Computed values

SnSb₂TeSe₃ (P1, No. 1) was studied in r²SCAN+rVV10, where its formation energy equals -0.29 eV per atom. In₂Ga₆As₃PSb₄ (Fmm2, No. 42) was studied in HSE06 hybrid DFT, where its formation energy equals -0.30 eV per atom. Within HSE06 hybrid DFT, Pd₈AgZn₂ (C2/m, No. 12) (remark: doubtful: it includes the strain energy of another functional's geometry) is found to have a formation energy of -0.36 eV per atom. Within DFT (PBEsol), V4FeGe3 (I4/mcm) is found to have a formation energy of -0.38 eV per atom. Within MACE-MPA-0 (machine-learned potential), GdY₃C₈ (Immm, No. 71) is found to have a formation energy of -0.28 eV per atom. Within r2SCAN meta-GGA, In3Se2S2 (Imma) is found to have a formation energy of -0.65 eV per atom. Within SevenNet-l3i5 (machine-learned potential), Heusler TaNi₂Al is found to have a formation energy of -0.48 eV per atom. Within MS0, HfTiNbN₃ (P3m1, No. 156) (remark: doubtful: it includes the strain energy of another functional's geometry) is found to have a formation energy of -1.52 eV per atom. Within r2SCAN meta-GGA, AlInSi2S6 (P312) (remark: doubtful: it includes the strain energy of another functional's geometry) is found to have a formation energy of -0.82 eV per atom. Ca2Au10AlGa (P-4m2) was studied in DFT-LDA (remark: doubtful: it includes the strain energy of another functional's geometry), where its formation energy equals -0.48 eV per atom. Within r2SCAN meta-GGA, KNaPdSe₂ (Cmc2₁, No. 36) (remark: doubtful: it includes the strain energy of another functional's geometry) is found to have a formation energy of -1.00 eV per atom. Within HSE06 hybrid DFT, SrRu2O6 (P-31m) (remark: doubtful: it includes the strain energy of another functional's geometry) is found to have a formation energy of -1.33 eV per atom. Within r2SCAN meta-GGA, MoWIr₂Rh₆Ni₆ (I4̄2m, No. 121) is found to have a formation energy of -0.01 eV per atom. Within SevenNet-l3i5 (machine-learned potential), Sc₆Fe₃Zn₃B₂C (C2/m, No. 12) is found to have a formation energy of -0.33 eV per atom. Within DFT (PBEsol), Ni₃Cu₇ (C2/m, No. 12) is found to have a formation energy of 0.02 eV per atom. SrNiSi2 (R3m) was studied in DFT (PBEsol), where its formation energy equals -0.54 eV per atom. Within r²SCAN+SOC, HfPtGa₆ (R3̄m, No. 166) is found to have a formation energy of -0.34 eV per atom. Sc₅GeTe₅ (C2/m, No. 12) was studied in r2SCAN meta-GGA, where its formation energy equals -1.36 eV per atom. Within DFT (PBEsol), Al₂BP₃ (Imm2, No. 44) is found to have a formation energy of -0.37 eV per atom. Within DFT (PBEsol), Ni₂SnAs (Pmmn, No. 59) is found to have a formation energy of -0.35 eV per atom. Within DFT-LDA, Ba₂ZrTaO₆ (Fm3̄m, No. 225) is found to have a formation energy of -3.49 eV per atom. Within r2SCAN meta-GGA, Sb₄SiSe₂S₆ (R3m, No. 160) is found to have a formation energy of -0.35 eV per atom. Within r2SCAN meta-GGA, W6Ag (C2/m) is found to have a formation energy of 0.37 eV per atom. CdZn₂S₂Te (P3m1, No. 156) was studied in HSE06 hybrid DFT, where its formation energy equals -0.74 eV per atom.